Simulation summary

According to r2SCAN+U, the (001) monoclinic CaMoO3 surface in P21/c, #14 (terminated by 2 O over Ca) has an outer atoms move out from slab middle (O) of -0.19 Å.
According to HSE, a fluorine–titanium defect pair (F_i–Ti_Hf) in monoclinic hafnium oxide in P21/c, #14 (remark: Ti_Hf–F_i can rearrange into a lower defect) has a transition level above valence band (-1/-2) of 3.94 eV, a transition level below conduction band (-1/-2) of 1.75 eV, a transition level above valence band (-2/-3) of 5.43 eV and a transition level below conduction band (-2/-3) of 0.25 eV.
At the r2SCAN with HSE06 band edges level, the oxygen vacancy (VO) in tetragonal SrTe3O8 in P42/m, #84 (8k site at (0.19, 0.59, 0.19), growth conditions most favorable to the defect) (remark: further charges may be stable) shows a formation energy with Fermi level at valence band top (charge +2) of -2.03 eV, a formation energy with Fermi level at valence band top (charge +1) of -0.40 eV and a formation energy with Fermi level at valence band top (charge 0) of 0.84 eV.
According to HSE, a nickel–sulfur defect pair (Ni_i–S_Si) in diamond cubic silicon in Fd-3m, #227 (remark: S_Si–Ni_i(-1) has rearranged away from the named sites; S_Si–Ni_i(-2) has rearranged away from the named sites; at or just beyond a band edge in HSE06) has a transition level above valence band (-1/-2) of 1.21 eV and a transition level below conduction band (-1/-2) of -0.07 eV.
According to r²SCAN, the (10-11) Chevrel-phase Mo3Te4 surface (terminated by Te over Te and Mo) has a surface energy of 0.27 J/m2.
According to r²SCAN, tetragonal MgSb2O4 in P42/mbc, #135 has a formation energy of -1.91 eV/atom.
According to r²SCAN, Be on Ga's site next to Cl on O's site in beta-Ga2O3 in C2/m has a lowest energy found relative to the nearest pair (charge 0, 3.3 Å apart) of 1.05 eV, a lowest energy found relative to the nearest pair (charge 0, 3.55 Å apart) of 1.12 eV, a lowest energy found relative to the nearest pair (charge 0, 4.29 Å apart) of 0.97 eV and a lowest energy found relative to the nearest pair (charge 0, 4.49 Å apart) of 1.08 eV.
According to r²SCAN, a self-trapped hole (STH) in tetragonal potassium bifluoride has a trapping energy of 2.24 eV, a level above valence band of 5.68 eV and a distortion energy of 3.44 eV.